Formula & Space group & Case & Method & Shortest O-N distance [Å] & Shortest O-Al distance [Å] & Distance of O from the nearest ideal N site (a vacated one) [Å] & Length of O's hop [Å] \\
\hline
titanium aluminum nitride TiAlN$_{2}$ & I4$_{1}$/amd, #141 & migration of the O interstitial, at rest O takes a site of N and pushes that atom out, at the highest saddle for diffusion in three dimensions, O next to 1 N and 1 Al, host N displaced off the lattice sites & DFT-r2SCAN & 1.40 & 1.79 & 0.78 & 0.98 \\